Formula  Symmetry  System  Functional  Result
Mo5O14Cl2  Cm, no. 8  -  r²SCAN  incompressibility 26 GPa
BiTiSiO5  P1, no. 1  -  r2SCAN+U+rVV10  ρ 5.63 g cm⁻³; energy above the lowest-energy combination of other phases 79 meV per atom; N(E_F) 0.02 per eV per atom
NaAl22As13Te14  F-43m, no. 216  -  HSE  volume per atom 26.8 Å3/atom
3R-calcium digermanide  R-3m, no. 166  -  r2SCAN+rVV10  E_form -0.57 eV per atom
PtSnO4  P2/m, no. 10  -  r²SCAN  modulus of rigidity (G) 92 GPa; modulus of elasticity 241 GPa
NbPdZn2  Fm-3m, no. 225  -  r²SCAN  ρ 9.19 g cm⁻³; energy above the lowest-energy combination of other phases 256 meV per atom; E_coh 3.51 eV per atom; N(E_F) 0.61 per eV per atom
HoFeC2  Cc  -  r²SCAN  volume per atom 12.1 Å3/atom
Ni2Al2O5  P-1  -  r2SCAN+U  computed E_g 2.71 eV
ZrNbSi  Pnma  (101) surface  r²SCAN  vacuum work function 3.83 eV
Sr3Tc4O12  Im-3m  -  r²SCAN  incompressibility 191 GPa
Cd3Cr9S16  Cmc21, no. 36  -  r²SCAN  maximum local moment m_max 2.96 Bohr magnetons; μ_0M 0.00 T; energy advantage of parallel spin alignment over the best alternative arrangement -33.9 meV per magnetic atom
MnFeB4  Cmmm  -  r²SCAN  volume per atom 8.3 Å3/atom
Hf2TaC  P4/nmm  -  r²SCAN  volume per atom 16.5 Å3/atom
W6Mn23  R-3m  -  r²SCAN  incompressibility 118 GPa
Mo3C2  P-3m1, no. 164  -  r²SCAN  volume per atom 11.6 Å3/atom
palladous sulfate  C2/c, no. 15  -  r²SCAN  ρ 3.95 g cm⁻³; energy above the lowest-energy combination of other phases 9 meV per atom; E_coh 4.10 eV per atom